| Crystal | Space group | Case | Method | Remark | Result |
|---|---|---|---|---|---|
| product complex for the gas-phase ligand-exchange reaction IrF6 + Al(CH3)2Cl → IrClF5 + Al(CH3)2F | - | S = 3/2 | ωB97X-D3(BJ) | - | Al-F distance (bond that the reaction forms) 1.66 Å; Al-F Mayer bond order (bond that the reaction forms) 1.11 |
| Ir(CH2CHCCH2)* → Ir* + CH2CHCCH2* on the Ir(211) surface | - | - | RPBE//rev-vdW-DF2 | the saddle is mainly another motion than the bond's breaking | activation barrier from the adsorbed reactant 1.07 eV |
| hydroxylated anatase TiO2 (001) surface, terminal OH density 4.7 nm⁻², following replacement of 3.1 OH nm⁻² by F | - | reaction OH(surface) + HF(g) → F(surface) + H2O(g), 1.28 nm² supercell | r2SCAN+rVV10 | not checked against measurements; a rebuilt layer, which a real surface needn't reach | mean reaction energy (from zero up to this coverage) -0.39 eV; mean reaction energy (from 1.6 per nm² up to this coverage) -0.36 eV |
| amorphous InGaZnO4 (a-InGaZnO4) | - | O atom (bonded to 1 In and 3 Zn; 3.63 Å from the defect) at interstitial H (charge +1; as a hydroxyl; nearest metals Ga at 2.4 Å, In at 2.5 Å, In at 2.7 Å, In at 2.9 Å and In at 3.0 Å) | HSE06 on r2SCAN geometries | such values missed their lab check; a learned potential made the glass; the sign means little, as η is near 1 | quadrupole coupling C_Q of ¹⁷O 2.49 MHz |
| amorphous In-Ga-Zn-O (In:Ga:Zn = 1:4:1) | - | O vacancy (charge +1; the missing O was bonded to 1 In, 1 Ga and 1 Zn; nearest metals In at 2.0 Å, Ga at 2.1 Å, Zn at 2.2 Å, Ga at 3.3 Å and Ga at 3.7 Å) | LAK on r2SCAN geometries | not checked against measurements; a learned potential made the glass; this form is never the stable one in HSE06 | standard deviation of the whole ESR pattern from In, Ga and H hyperfine splittings 429.9 mT; standard deviation of the whole ESR pattern from In, Ga and H hyperfine splittings (without the nucleus that adds most) 7.2 mT; participation ratio of the spin (as a share of a cell of about 170 atoms) 0.035 |
| tetragonal (P42/nmc) ZrO2 with Er on 12.5% of the cation sites and compensating vacancies on 3.12% of the O sites | - | stress-free, one quasi-random Zr28Er4O62 cell | GGA-PBEsol | the same calculation in r2SCAN+rVV10 missed its lab check | mean static permittivity (at fixed strain) 38.3; lowest principal static permittivity (at fixed strain) 29.0; middle principal static permittivity (at fixed strain) 38.9; highest principal static permittivity (at fixed strain) 47.0 |
| gas-phase dissociative ionization e⁻ + SiMeF2 → SiMeF⁺ + F + 2 e⁻ | - | - | B2GP-PLYP-D3(BJ)//ωB97X-D3(BJ) | not checked against measurements | thermochemical threshold energy at 0 K 13.91 eV |
| scission of surface-bound CH2CH(C)C(CCH)CHC into surface-bound CH2CHC(CCH)CHC and a carbon adatom on Ru(10-15) | - | - | optB88-vdW//rev-vdW-DF2 | the same calculation in rev-vdW-DF2 missed its lab check | activation barrier from the adsorbed reactant 0.47 eV |
| fifth intermediate in the aqueous cleavage of the Si-N bond of Si(NH2)F2-NH2 (a cluster model of silicon nitride) by water (helped by H3PO4) | - | 3 further explicit waters, etchant at 1 mol/L, associative path; at this point: adduct | ωB97M-V/SMD//B3LYP-D4 | - | Si-N Wiberg bond order (bond to the leaving group) 0.48; intrinsic atomic orbital charge on the central Si 1.96 e; intrinsic atomic orbital charge on the leaving N -0.77 e; Si-O Wiberg bond order (new bond) 0.79 |
| aqueous cleavage of the Si-O bond of Si(OSi(OH)3)F2-OSi(OH)3 (a cluster model of SiO2) by water | - | 3 additional explicit water molecules, pure water, associative mechanism | LC-ωPBE-D3(BJ)/SMD//B3LYP-D4 | this method missed its lab check | Gibbs energy of the reactant complex relative to the separated reactants (25 °C) -1.2 kJ/mol; Gibbs energy of the first transition state relative to the separated reactants (Si-O forms, 25 °C) 22.3 kJ/mol; Gibbs energy of the first intermediate relative to the separated reactants (adduct, 25 °C) 21.0 kJ/mol; Gibbs energy of the second intermediate relative to the separated reactants (adduct, 25 °C) 28.0 kJ/mol; Gibbs energy of the third transition state relative to the separated reactants (Si-O breaks and H transfer, 25 °C) 36.8 kJ/mol; Gibbs energy of the product complex relative to the separated reactants (25 °C) 10.5 kJ/mol |
| monoclinic HfO2 | P21/c | Mg on Hf's site, charge -1, spin 1/2, about C1 symmetry, nucleus: O with 3 Hf at 2.04 to 2.18 Å, 2.71 Å from the atom with the most spin | r2SCAN on HSE06 geometries | this charge is never the stable one; the sign means little, as η is near 1 | quadrupole coupling eQVzz/h of ¹⁷O 1.25 MHz |
| S(OH)2⁻ formation by electron attachment to gas-phase SO(OH)2 with loss of a neutral oxygen atom | - | parent molecule: sulfurous acid | CCSD(T)//ωB97X-D3(BJ) | not checked against measurements | thermochemical threshold energy at 0 K 4.87 eV |
| Si vacancy near the SiO2/4H-SiC(0001) and (000-1) interfaces | - | 0.7 Å into the 4H-SiC from interface 1, the Si face, (0001), of 4H-SiC against SiO2, at a site bonded to 3 C + 1 O | HSE | one site in one model | net spin moment (charge state -2) 2 μB; shortest distance across the vacancy, C-C (charge state -2) 3.27 Å; largest Hirshfeld spin of one atom, on C (charge state -2) 0.50 μB |
| diamond(111) with each topmost C atom bonded to one H atom | - | band of the antisymmetric Si-C stretch of CH3 bonded to Si (mixed with the rock of CH3 bonded to Si; 2 modes per cell) at the reacting site after the step C-H* + SiMe3(NMe2) → C-SiMe3* + HNMe2, 0.9 nm² surface cell | rev-vdW-DF2 | the product may have lower forms | harmonic wavenumber (intensity-weighted mean) 641 cm-1 |
| gaseous YF3⁻ | - | doublet, anion of: yttrium trifluoride | ωB97X-D3(BJ) | - | harmonic wavenumber (mode 1 of 6 in ascending order) 132 cm-1; harmonic wavenumber (mode 2 of 6 in ascending order) 137 cm-1; harmonic wavenumber (mode 3 of 6 in ascending order) 139 cm-1; harmonic wavenumber (mode 4 of 6 in ascending order) 509 cm-1; harmonic wavenumber (mode 5 of 6 in ascending order) 510 cm-1; harmonic wavenumber (mode 6 of 6 in ascending order) 517 cm-1 |
| 2-atom Ir cluster on the bare α-MoO3(010) surface | - | no reaction with the surface | HSE06+D3(BJ)//r2SCAN+rVV10 | the same calculation in r2SCAN+rVV10 missed its lab check; an atom lies within the surface; the program warned about an electronic state | energy of the heaped or upright form less the flat-lying form 1.97 eV |
| bare (-111) surface of monoclinic HfO2 | - | reaction Hf* + 4 Htfac(g) → Hf vacancy holding 4 H + Hf(tfac)4(g) (tfac = trifluoroacetylacetonate) at a top Hf atom (originally bonded to 6 O), 1.31 nm² supercell | ωB97M-V//r2SCAN+rVV10 | r2SCAN+rVV10 missed its lab check on which materials etch | overall reaction energy per atom removed -2.97 eV |
| gas-phase reaction AlMe2(OiPr) → AlMe2(OH) + propene | - | - | transition-state theory on ωB97M(2)//PBE0-D3(BJ) | not checked against measurements | log10 of the high-pressure rate constant in s⁻¹ (200 °C) -15.9; log10 of the high-pressure rate constant in s⁻¹ (300 °C) -10.7; log10 of the high-pressure rate constant in s⁻¹ (400 °C) -7.0 |
| amorphous In-Ga-Zn oxide (In:Ga:Zn = 2:1:1) | - | In atom (bonded to 6 O; 2.72 Å from the defect) at interstitial H (charge -1; as a hydroxyl; nearest metals Ga at 2.5 Å, Ga at 2.6 Å, In at 2.7 Å, In at 2.7 Å and In at 2.8 Å) | r²SCAN | not checked against measurements; a learned potential made the glass; metals trap two of the electrons, and in HSE06 such forms are almost never as stable as charge +1; includes a lasting rearrangement of the glass; without the cell's charged background, about 0.2 eV higher per unit of positive charge; with the core hole its sign may differ | initial-state In 1s binding-energy shift (relative to its element's mean in the defect-free film) -0.30 eV; initial-state In 1s binding-energy shift (relative to the same atom without the defect) 0.30 eV |
| bare Cu(111) | - | reaction Hf(NMe2)4 → Hf(NMe2)3* + NMe2* (Hf(NMe2)4 = tetrakis(dimethylamido)hafnium) at a full inhibitor layer of butylphosphonic acid (bound by BuPO3H2 → PC4H10O3* + ½ H2; 5.4 per nm²), 1.48 nm² cell, gas at 10 Pa | transition-state theory on rev-vdW-DF2//r2SCAN+rVV10 | not checked against measurements; a surface atom is drawn up, over an unknown barrier; from a constrained structure, not a true saddle; its electronic state is in doubt; with estimated vibrations | log10 of the rate constant of the reaction from the adsorbed state in s⁻¹ (250 °C) -27.6 |
| wurtzite-structure AlN alloyed with In at 25% cation-site occupancy, In atoms filling entire columns along c | - | monodomain state, Al36In12N48 cell at its equilibrium lattice parameters | r²SCAN | not checked against measurements | elastic constant C11 344 GPa; elastic constant C12 132 GPa; elastic constant C13 102 GPa; elastic constant C33 343 GPa; elastic constant C44 98 GPa |
| reaction MoH2Cp2* + H* → MoHCp2* + H2* on Mo(111) | - | - | harmonic transition-state theory on optB88-vdW//rev-vdW-DF2 | the same calculation in rev-vdW-DF2 missed its lab check on barriers; the barrier may be far too high, as the path may not begin at the reactant's lowest pose | log10 of the forward rate constant in s⁻¹ (200 °C, per site at unit coverages) -0.1; log10 of the forward rate constant in s⁻¹ (300 °C, per site at unit coverages) 2.2; log10 of the forward rate constant in s⁻¹ (400 °C, per site at unit coverages) 3.9; log10 of the backward rate constant in s⁻¹ (300 °C, per site at unit coverages) -4.3 |
| bare C54-TiSi2(001) slab | - | reaction Mo(cht)(CO)3 → C10H7MoO3* + H* (by C-H scission; Mo(cht)(CO)3 = tricarbonyl(cycloheptatriene)molybdenum), supercell area 1.57 nm², p_gas = 10 Pa | transition-state theory on r2SCAN+rVV10 | this method missed its lab check on sticking probabilities; a lower path may exist; a lower, reacted state exists; assumes that the H is carried off; includes a rearrangement of the surface; other bonds change too; the adsorbed molecule has a nearly broken bond; the slab has a lower form | log10 of the net rate per site in s⁻¹, ignoring competing reactions (150 °C) -0.9; log10 of the net rate per site in s⁻¹, ignoring competing reactions (250 °C) 1.3; log10 of the net rate per site in s⁻¹, ignoring competing reactions (350 °C) 2.8; log10 of the net rate per site in s⁻¹, ignoring competing reactions (450 °C) 3.7 |
| PtSi | No. 62 | freestanding 0.56-nm-thick (100)-oriented thin film, 8 atomic layers thick, terminated on each side by Si 0.96 Å above the next Pt plane before relaxation, current in the [010] direction at 300 K | PBEsol + non-self-consistent spin-orbit coupling on rescaled r2SCAN geometries | not checked against measurements | ballistic conductance per width 5.06 G₀/nm; ballistic conductance per cross-sectional area 0.702 ×10¹⁵ S/m²; ratio to the bulk's ballistic conductance per area 1.73; ratio to the bulk's conductivity (at the same constant relaxation time) 1.37 |